With HSE06, we obtain for the complex formed by a Zr dopant on an Al site and a S dopant on a N site (Zr_Al–S_N) in 2H-aluminum nitride (charge 0, spin 1, about C3v symmetry, nucleus: N with 3 Al at 1.83 to 1.87 Å and 1 Zr at 2.12 Å, 2.12 Å from the atom with the most spin, mean of 3 alike) a ¹⁴N HFC principal value Aii (lowest in magnitude) of 1.26 MHz, an intermediate-magnitude principal value of the ¹⁴N hyperfine tensor of -2.24 MHz, a largest-magnitude principal value of the ¹⁴N hyperfine tensor of -2.50 MHz and a core contribution to A_iso(¹⁴N) of -0.41 MHz.

With HSE06, we obtain for the complex formed by a Sc dopant on a Ga site and a Li dopant on a Ga site (Sc_Ga–Li_Ga) in wurtzite gallium nitride (P6₃mc) (charge -1, spin 1/2, about C1 symmetry, nucleus: N with 3 Ga at 1.94 to 1.95 Å and 1 Li at 2.36 Å, with the most spin) a ¹⁴N HFC principal value Aii (lowest in magnitude) of -7.36 MHz, an intermediate-magnitude principal value of the ¹⁴N hyperfine tensor of -7.43 MHz, a largest-magnitude principal value of the ¹⁴N hyperfine tensor of 102 MHz and a core contribution to A_iso(¹⁴N) of -36.9 MHz.